First-principles data

Calculations on orthorhombic OsSb2 (010) on an orthorhombic RuSb2 (010) substrate, coincidence cell 3 with r2SCAN+rVV10 with HSE06 band edges yield a valence offset (film less substrate) of -0.140 eV and a conduction offset (film less substrate) of 0.223 eV.

With r2SCAN+rVV10 with HSE06 band edges, we obtain for cubic Na3OCl (100) on a TiO2 (100) [P4_2/mnm] substrate a valence offset (film less substrate) of 0.704 eV and a conduction offset (film less substrate) of 0.991 eV.